Calculated properties

ordered AlAs0.375Sb0.625 (space group #160)
functional: MACE-MPA-0 (machine-learned potential)
lowest optical phonon at the zone centre (negative if imaginary): 26.45 cm⁻¹

Fe5 Ga1 Sn2 (space group #123)
functional: SevenNet-0 (machine-learned potential)
remark: without LO-TO splitting
highest zone-center phonon frequency: 266 cm-1